Computed values

Ta3W4Cr (P4/mmm), (110) surface, 6.7 Å film by r2SCAN -> E_surf 3.22 J m-2
niobium(IV) oxide (NbO2) (P21/c), (001)-oriented surface, 7.6 Å thick layer by PBEsol -> E_surf 1.30 J m-2
Li2MgIn intermetallic (Fm-3m), (110)-oriented surface, 7.0 Å thick layer by HSE12s+SOC (remark: doubtful: it includes the strain energy of another functional's geometry) -> E_surf 0.73 J m-2
calcium palladium aluminum silicide (CaPdAlSi2) (I-4m2), (100)-oriented surface, 8.1 Å thick layer by LDA (remark: doubtful: it includes the strain energy of another functional's geometry) -> E_surf 1.32 J m-2
Lu2ZrO5 (Cmcm), (010) surface, 10.9 Å film by r2SCAN -> E_surf 1.32 J m-2
Sc2CuS (Cmcm), (001) surface, 11.2 Å film by PBEsol -> E_surf 1.42 J m-2
tantalum nickel boride (TaNiB) (Cmcm), (001)-oriented surface, 7.6 Å thick layer by WC (remark: doubtful: it includes the strain energy of another functional's geometry) -> E_surf 3.42 J m-2
CoAg3Al3 intermetallic (R3m), (11-20)-oriented surface, 4.3 Å thick layer by MACE-MPA-0 (machine-learned potential) -> E_surf 0.99 J m-2
CuIn3 intermetallic (P21/m), (010)-oriented surface, 15.8 Å thick layer by r2SCAN -> E_surf 0.63 J m-2
Ti4AgAl5 (P4/mmm), (110) surface, 6.0 Å film by EAM (force field) -> E_surf 1.09 J m-2
SrPtAl2 (R-3m), (11-20) surface, 10.8 Å film by HSE06 (remark: doubtful: it includes the strain energy of another functional's geometry) -> E_surf 1.16 J m-2
NiAgCu2 intermetallic (R3m), (11-20)-oriented surface, 5.3 Å thick layer by r2SCAN -> E_surf 1.51 J m-2